Ti10Ge3Si3 in Amm2, neutral Si vacancy (site 2 of 2), 32-atom cell, from the pure elements
functional: r2SCAN
energy of formation: 4.18 eV